According to r2SCAN on HSE06 geometries, the vacancy–vacancy complex (V_O–V_O) in orthorhombic hafnium(IV) oxide (HfO2) (Pca2_1, No. 29) (charge +1, spin 1/2, on the O site with 3 Hf at a mean 2.10 Å and the O site with 4 Hf at a mean 2.18 Å, about C1 symmetry, nucleus: Hf with 6 O at 2.04 to 2.22 Å, 6.5 Å from the atom with the most spin) (remark: hardly checked against measurements for such a metal; the electron may be partly the host's own; the orbital term is left out, and may be large; the isotropic part lacks core polarization) has an isotropic ¹⁷⁷Hf hyperfine coupling a of 56.8 MHz and an axial ¹⁷⁷Hf hyperfine coupling b (A∥ = a + 2b) of 5.61 MHz.